Calculated properties

According to GGA-PBEsol, CdPoO3 (space group #9) has a total magnetic moment per atom of 0.00 μB per atom.
At the HSE level, RbMnCrSe2 (space group I-4m2) shows a calculated direct band gap of 1.03 eV and a theoretical density of 4.50 g cm⁻³.
At the r²SCANh level, Li2Mg3Zn2P4 (space group #111) shows a total magnetic moment per atom of 0.00 μB per atom.
According to r²SCAN, Li5GaO4 (space group #59) has a theoretical density of 2.94 g cm⁻³, an energy relative to competing phases of 11 meV/atom and a cohesion energy of 4.30 eV atom⁻¹.
At the r²SCAN level, Ra2LaTaO6 (space group C2/m) shows a theoretical density of 8.60 g cm⁻³, an energy relative to competing phases of -46 meV/atom and a cohesion energy of 6.51 eV atom⁻¹.
According to r²SCAN, CdGeO3 (space group #122) has a total magnetic moment per atom of 0.00 μB per atom.
At the GGA-PBE level, ScVO4 (space group #181) shows a formation energy per atom of -2.84 eV atom⁻¹.
According to HSE06+D3, YOI (space group R-3m) has a formation energy per atom of -2.91 eV atom⁻¹.